With r2SCAN+rVV10, we obtain for H2 adsorbed on a full inhibitor layer of 2,2,6,6-tetramethyl-3,5-heptanedione (enol) (bound by Hthd → C11H19O2* + ½ H2; 1.3 per nm²) on clean molybdenum (110) surface (cell footprint 1.54 nm²) (remark: a bond of the adsorbed molecule is much longer than in the gas) a d_min(H_molecule–Mo_surface) of 1.85 Å, a largest adsorption-induced H–H bond stretch in the molecule of 23 % and a net Bader charge of the adsorbed molecule of -0.24 e.